At the B3PW91 level, Ge₃SSeTe [P3m1] shows a calculated lowest direct band-gap energy E$_{dir}$ of 1.470 eV.

According to HSE06@PBE, CdSeTeZn [P3m1] has a calculated lowest direct band-gap energy E$_{dir}$ of 1.544 eV.

At the GW (G0W0 from PBE) level, Ga$_{2}$InN$_{3}$ [I$\bar{4}$m2] (ε_[001] = -1%, uniaxial) shows a calculated lowest direct band-gap energy E$_{dir}$ of 1.488 eV.

According to GW (G0W0 from PBE), Ba$_{2}$H$_{3}$NO$_{6}$ [P$\bar{6}$2m] (using the Sr$_{2}$H$_{3}$NO$_{6}$ cell parameters) has a calculated lowest direct band-gap energy E$_{dir}$ of 5.154 eV.